PET-OMat-S (machine-learned potential) gives Mg2Mn2S3Te in R3m a heat of formation of -0.79 eV per atom.